1. amorphous WO3 (a proxy for native W oxide) versus amorphous HfO2 at OH surface densities of 4.1 and 6.7 nm⁻² respectively, initial uptake of tetrakis(tert-butoxo)hafnium with no inhibitor, precursor at 10 Pa: transition-state theory on ωB97M-V//r²SCAN+rVV10 (no better than guessing on published processes) (remark: r2SCAN+rVV10 missed its lab check on sticking probabilities; first steps on ideal surfaces, not a film's selectivity; one patch of a glass that a learned potential made; this approach missed its lab check on selectivity; uptake on oxidised W may be too high) decades of uptake selectivity, oxidised W over HfO2, at 150 °C 0.0, decades of uptake selectivity, oxidised W over HfO2, at 250 °C 0.0, decades of uptake selectivity, oxidised W over HfO2, at 350 °C 0.0